{"formula": "magnesium sesquicarbide", "sg": "No. 58", "xc": "DD-PBE0", "calculated widest gap near the Fermi level [eV]": 2.726, "calculated gap between filled and empty levels [eV]": 2.726}
{"formula": "Ba-Au-Al compound Ba6Au2Al", "sg": "No. 69", "case": "(100) face, 8.5 Å film", "xc": "DFT-LDA", "density of states within about 0.2 eV of the Fermi level [states/eV per atom]": 1.060}
{"formula": "Sc-Pd compound Sc2Pd", "sg": "No. 227", "case": "point defect Hf(Sc) (14-fold site), 1 in 16", "xc": "HSE", "remark": "doubtful: it includes the strain energy of another functional's geometry", "substitution energy [eV]": 0.49}
{"formula": "MgAc2O4 (magnesium actinium oxide)", "sg": "No. 139", "xc": "HSE", "lattice constant a [Å]": 3.945, "lattice constant c [Å]": 13.09, "density [g/cm³]": 8.845, "mean distance to the nearest neighbour [Å]": 2.205, "shortest distance between two atoms [Å]": 1.972}
{"formula": "Ga5Al3P8 (gallium aluminum phosphide)", "sg": "No. 6", "case": "point defect Si(P) (site 1 of 8), 1 in 16", "xc": "DFT-LDA", "remark": "doubtful", "net spin moment of the cell [μB]": 0.457, "largest spin moment on one atom [μB]": 0.062}
{"formula": "MgHg6Te7", "sg": "Cm", "case": "As substituting for Te (site 7 of 7), 1 in 21", "xc": "PET-OMAD-S (machine-learned potential)", "substitution energy [eV]": 0.81}
{"formula": "K2ThAu2Te4 (potassium thorium gold telluride)", "sg": "No. 12", "case": "(010) face, 9.1 Å film", "xc": "GGA-PBEsol", "ionization energy [eV]": 3.91}
{"formula": "K4H3F", "sg": "No. 139", "case": "neutral point defect v(F), 32-atom cell", "xc": "mBEEF", "calculated widest gap near the Fermi level [eV]": 2.678, "calculated gap between filled and empty levels [eV]": 0.692}
{"formula": "Zr-Pt-Ni-Pd compound ZrPtNi2Pd2", "sg": "No. 44", "xc": "DFT-LDA", "remark": "doubtful: the cell and its end members may not have kept one structure", "energy of mixing from ZrPtNi4 and ZrPtPd4 in the F-43m structure [meV/atom]": 11.12}
{"formula": "Ba3Sc2WO9 (barium scandium tungsten oxide)", "sg": "No. 164", "case": "neutral point defect v(Sc), 30-atom cell, from the pure elements", "xc": "DFT-LDA", "remark": "doubtful: it includes the strain energy of another functional's geometry", "defect formation energy [eV]": 14.09}
{"formula": "Ca-Zn-In compound Ca5ZnIn4", "sg": "No. 123", "xc": "PET-OMat-S (machine-learned potential)", "remark": "doubtful: it relaxed to a cell whose proportions differ from the given one's by over 8%", "lowest optical phonon at the zone centre (negative if imaginary) [cm⁻¹]": 43.32}
{"formula": "V-Ga-Al compound VGa2Al8", "sg": "No. 2", "case": "point defect Tl(Ga), 1 in 6", "xc": "r²SCAN", "density of states within about 0.4 eV of the Fermi level [states/eV per atom]": 0.398}
{"formula": "GeSe2", "sg": "I-42d", "case": "Bi substituting for Ge, 1 in 16", "observed": "undoped GeSe2 (amorphous): optical gap 2.2 eV (optical absorption)", "xc": "DD-r2SCANH", "calculated widest gap near the Fermi level [eV]": 1.158, "calculated gap between filled and empty levels [eV]": 1.026, "net spin moment of the cell [μB]": 1, "largest spin moment on one atom [μB]": 0.154}
{"formula": "Ta3Mo5", "sg": "Im-3m", "xc": "GGA-PBEsol", "density of states within about 0.4 eV of the Fermi level [states/eV per atom]": 0.563}
{"formula": "Au4GeSb3", "sg": "Pm-3m", "case": "neutral Sb-on-Ge antisite, 32-atom cell", "xc": "HSE03", "density of states within about 0.4 eV of the Fermi level [states/eV per atom]": 0.409}
{"formula": "Sr2CuZn2Sb3 (strontium copper zinc antimonide)", "sg": "No. 194", "case": "neutral point defect Zn(i), 48-atom cell", "xc": "HSE", "calculated gap between filled and empty levels [eV]": 0.000}
{"formula": "MgNi2In4", "sg": "R-3m", "xc": "MACE-MPA-0 (machine-learned potential)", "energy of formation [eV/atom]": -0.09}
{"formula": "Pd8Zn2P", "sg": "P4/mmm", "case": "Hg substituting for Zn, 1 in 8", "xc": "r²SCAN", "lattice constant a [Å]": 3.888, "lattice constant c [Å]": 10.78, "mean distance from the doped site to its 12 nearest neighbours [Å]": 2.826, "change in volume per atom [%]": 1.017}
{"formula": "CoNiCu4", "sg": "P3m1", "case": "(11-20) surface, 7.5 Å film", "xc": "r²SCAN", "net moment [μB/atom]": 0.42}
{"formula": "Ga4TeSeS2", "case": "Sb substituting for Se in a sheet, 1 in 4", "xc": "AM05", "remark": "doubtful", "ionization energy [eV]": 5.12}
{"formula": "Sc-Ti-Zn compound ScTi2Zn6", "sg": "No. 191", "case": "(10-10) face, 19.1 Å film", "xc": "r²SCAN", "surface energy [J/m2]": 1.75}
{"formula": "α-Ti3C2Si", "case": "point defect Sb(Si), 1 in 8", "xc": "r2SCAN+SOC", "density of states within about 0.4 eV of the Fermi level [states/eV per atom]": 0.305}
{"formula": "Sc-Pt-Ag-Zn compound ScPtAgZn", "sg": "No. 216", "xc": "MACE-MPA-0 (machine-learned potential)", "shear modulus (Hill average) [GPa]": 14.19, "Young's modulus (Hill average) [GPa]": 40.74, "elastic constant C11 [GPa]": 105.1, "elastic constant C12 [GPa]": 104.3, "elastic constant C44 [GPa]": 45.48, "Poisson's ratio (Hill average)": 0.435}
{"formula": "Pt2MoSi2Ge", "case": "slab model of the (010) surface, about 9 Å thick (on the ordered crystal's own axes), with Ni for the outermost Si", "xc": "HSE", "calculated band gap [eV]": 0.00}
{"formula": "Ce2N2Se(10-11) surface", "sg": "No. 164", "case": "12.1 Å film", "xc": "HSE", "calculated band gap [eV]": 1.58}
{"formula": "TaMnNi5Rh", "sg": "Pmmm", "xc": "r²SCAN", "energy of formation [eV/atom]": -0.30}
{"formula": "BaIrCu", "sg": "C2/m", "case": "Sr substituting for Ba, 1 in 12", "xc": "PET-OMat-S (machine-learned potential)", "substitution energy [eV]": -0.16}
{"formula": "YOs2Si2 (yttrium osmium silicide)", "sg": "No. 139", "case": "neutral point defect Os(Si), 25-atom cell", "xc": "r²SCAN", "mean outward shift of the defect site's first shell of neighbours [Å]": 0.004, "largest shift of a host atom [Å]": 0.036}
{"formula": "CaPtH4 (calcium platinum hydride)", "sg": "No. 71", "case": "(110) face, 12.0 Å film", "xc": "HSE", "electron affinity [eV]": 3.54}
{"formula": "Ti8N4O", "sg": "No. 115", "case": "neutral point defect N(i), 26-atom cell", "xc": "r²SCAN", "largest shift of a host atom [Å]": 0.041}
{"formula": "Y4Ir2Pd", "sg": "R-3m", "case": "(10-11) surface, 4.1 Å film", "xc": "GGA-PBEsol", "work function [eV]": 2.44}
{"formula": "tin monoxide", "sg": "No. 29", "case": "ultrathin sheet, 2 layers", "observed": "SnO (P4/nmm): ionisation energy 4.65 eV (film, p-type, measured in air, photoelectron spectroscopy in air)", "xc": "r2SCAN+rVV10", "ionization energy [eV]": 5.37}